DFT results

According to r²SCAN+rVV10//rev-vdW-DF2, SiH3CH3* on Si-terminated C54-TiSi2(111) precovered by F* at 15.4 nm⁻² (periodic surface cell of 1.36 square nanometres) (remark: the same calculation in rev-vdW-DF2 missed its lab check on clean surfaces; the surface itself rearranges; the layer rearranges into a lower form than its reference; the layer has a lower arrangement that the search missed; may include a further rebuilding of the surface) has an adsorption energy (negative if bound) of -0.27 eV.
At the HSE06-D3//r²SCAN+rVV10 level, CO2 adsorbed on a free monolayer of WS2 (coverage 0.72 per nm², intact) (remark: not checked against measurements) shows an adsorption energy (negative if bound) of -0.23 eV.
At the r²SCAN+rVV10 level, acetic acid adsorbed on α-quartz SiO2(0001) with 9.7 F per nm² (undissociated, 0.70 molecules/nm²) (remark: not checked against measurements) shows an adsorption energy (negative if bound) of -0.46 eV.
At the rev-vdW-DF2 level, Co(EtCp)2 adsorbed on Si-terminated CoSi2(111) precovered with 2.7 N(CH3)2 per nm² (periodic surface cell of 1.49 square nanometres) (remark: this method missed its lab check on clean surfaces) shows an adsorption energy (negative if bound) of -1.39 eV.
According to r²SCAN+rVV10//rev-vdW-DF2, AlH(CH3)2* on RuAl(100) (Al-terminated) with 13.0 F per nm² pre-adsorbed (periodic surface cell of 1.07 square nanometres) (remark: the same calculation in rev-vdW-DF2 missed its lab check on clean surfaces; the surface itself rearranges) has an adsorption energy (negative if bound) of -1.93 eV.
At the r²SCAN+rVV10//rev-vdW-DF2 level, adsorbed MoBr4 on the silicon-terminated (110) surface of Mo3Si already bearing 7.4 CH3 per square nanometer (periodic surface cell of 1.35 square nanometres) (remark: the same calculation in rev-vdW-DF2 missed its lab check on clean surfaces; the layer has a lower arrangement that the search missed) shows an adsorption energy (negative if bound) of -0.52 eV.
According to rev-vdW-DF2//r²SCAN+rVV10, SiH3(NMe2) adsorbed on fluorinated anatase TiO2(001), with 4.7 terminal F per nm² (undissociated, 0.78 molecules/nm²) (remark: not checked against measurements; the real surface's reconstruction is left out) has an adsorption energy (negative if bound) of -1.03 eV.
According to rev-vdW-DF2, Si2Cl6 on Co/Si-terminated CoSi(100) with 2.6 preadsorbed CH2CHCH2 per nm² (periodic surface cell of 1.17 square nanometres) (remark: this method missed its lab check on clean surfaces; it may split as it lands) has an adsorption energy (negative if bound) of -1.52 eV.
According to rev-vdW-DF2, Ru(acac)2(CO)2 adsorbed on Ru(10-15) precovered with 1.2 acac per nm² (1.69 nm² cell, acac: acetylacetonate) (remark: this method missed its lab check on clean surfaces) has an adsorption energy (negative if bound) of -2.98 eV.
At the optB88-vdW//rev-vdW-DF2 level, N2H4 on the hfac-covered Ir(211) surface (1.6 hfac nm⁻²) (1.82 nm² cell, hfac: hexafluoroacetylacetonate) (remark: the same calculation in rev-vdW-DF2 missed its lab check on clean surfaces) shows an adsorption energy (negative if bound) of -2.69 eV.
According to optB88-vdW//rev-vdW-DF2, MoO2Br2 adsorbed on Mo(321) precovered with 6.3 Br per nm² (1.11 nm² cell) (remark: the same calculation in rev-vdW-DF2 missed its lab check on clean surfaces; the layer rearranges into a higher form than its reference, and a lower one may exist) has an adsorption energy (negative if bound) of -3.41 eV.
According to rev-vdW-DF2//r²SCAN+rVV10, B2H6 adsorbed on bare rutile-phase SnO2(110) (undissociated, 0.78 molecules/nm²) (remark: not checked against measurements; depends on the slab's thickness; at best metastable, as a reacted form is lower in r2SCAN+rVV10) has an adsorption energy (negative if bound) of -0.69 eV.
At the rev-vdW-DF2 level, CH3 adsorbed on Si-terminated MnP-type RhSi(011) (axes b < a < c) precovered with 4.4 PF3 per nm² (periodic surface cell of 1.58 square nanometres) (remark: this method missed its lab check on clean surfaces) shows an adsorption energy (negative if bound) of -2.39 eV and a change in adsorption energy from the clean surface (positive if weaker) of 0.24 eV.
At the rev-vdW-DF2//r²SCAN+rVV10 level, trisilylamine adsorbed on bare wurtzite ZnO(10-10) (undissociated, 0.75 molecules/nm²) (remark: not checked against measurements; at best metastable, as a reacted form is lower in r2SCAN+rVV10) shows an adsorption energy (negative if bound) of -1.06 eV.
According to ωB97M-V//r²SCAN+rVV10, ZrCl4 on alpha-Al2O3(0001) bearing 5.1 singly coordinated OH and 5.1 bridging OH per nm² (undissociated, 0.73 molecules/nm²) (remark: not checked against measurements; a bond of the surface opens) has an adsorption energy (negative if bound) of -2.16 eV.
At the optB88-vdW//rev-vdW-DF2 level, Si2Cl6* on NiSi2(111) (Si-terminated) with 7.8 Cl per nm² pre-adsorbed (periodic surface cell of 1.15 square nanometres) (remark: the same calculation in rev-vdW-DF2 missed its lab check on clean surfaces) shows an adsorption energy (negative if bound) of -0.54 eV and a change in adsorption energy from the clean surface (positive if weaker) of 0.12 eV.